Computed values

r2SCAN+rVV10//rev-vdW-DF2 run on adsorbed MoOCl₂ on Mo(321) (remark: the same calculation in rev-vdW-DF2 missed its lab check on binding energies; some starts fell apart, so it may be short-lived) finished: harmonic Gibbs free energy of adsorption at 10 Pa and 200 °C = -5.08 eV, harmonic Gibbs free energy of adsorption at 10 Pa and 300 °C = -4.78 eV, harmonic Gibbs free energy of adsorption at 10 Pa and 400 °C = -4.48 eV